DFT results

solid Ti2(C8H14NO2)2(OiPr)6 (C8H14NO2 has SMILES COCCN=C(C)C=C(C)[O-]), molecular crystal, space group P-1, 1 formula unit per primitive cell, hypothetical packing copied from the Zr analogue by r2SCAN-D4//rev-vdW-DF2 (remark: the same calculation in rev-vdW-DF2 missed its lab check on differences between like compounds; melting and decomposition are ignored; this method overstates metal-organics' vapor pressures, on average over tenfold; a very soft mode may overstate the entropy and pressure) => decimal logarithm of the saturated vapour pressure in Pa at 0 °C 0.1, decimal logarithm of the saturated vapour pressure in Pa at 25 °C 2.0, decimal logarithm of the saturated vapour pressure in Pa at 50 °C 3.6, decimal logarithm of the saturated vapour pressure in Pa at 100 °C 6.2, sublimation temperature at 1 Torr vapor pressure 300 K
OH-terminated α-cristobalite SiO2(101) with 4.9 single Si-OH groups per nm², band of the O-H stretch of weakly hydrogen-bonded OH bonded to Si (the lower in wavenumber of 2 such; 2 modes per cell) at the reacting site before the step O-H* + HfI4 → O-HfI3* + HI, 1.6 nm² cell by r2SCAN+rVV10 => mean length of the bonds involved in the stretch 0.968 angstrom, Cartesian interatomic force constant along the bond 47.1 eV/Å², H···O hydrogen-bond length 2.30 angstrom